DFT results

Formula & Space group & Case & Method & Remark & Result \\
\hline
ordered AuBr$_{0.25}$Cl$_{0.75}$ & Amm2, orthorhombic & - & PBEsol & - & formation enthalpy 0.11 eV/atom \\
I$_5$LiSn$_2$ & C2, monoclinic & - & HSE06 & - & calculated smallest direct gap 1.915 eV \\
Bi2SO6 & C2/c & - & MACE-MPA-0+D3(BJ) (machine-learned potential) & - & formation enthalpy -1.68 eV/atom \\
HfMo$_3$Nb$_2$ & P4/mmm, tetragonal & - & r2SCAN & - & volume 17.2 A^3/atom \\
In2Al3As2Sb3 & R3m & -4.5% biaxial strain in the (0001) plane & PBEsol & - & strain energy E$_s$ 45.40 meV/atom; half-trace of the in-plane stress tensor (compression negative) -5.939 GPa \\
F$_4$Tl$_2$Zn & I4/mmm, tetragonal & - & PBEsol & - & volume 16.6 A^3/atom \\
Pd3In & Pm-3m & - & PBEsol & - & min. optical phonon freq. at Γ (imag. as negative) 125.4 cm^-1 \\
NaScH$_{4}$ & No. 63 & - & PET-MAD-S 1.6+D3(BJ) (machine-learned potential) & doubtful: it relaxed to a cell whose proportions differ from the given one's by over 8% & formation enthalpy -0.26 eV/atom \\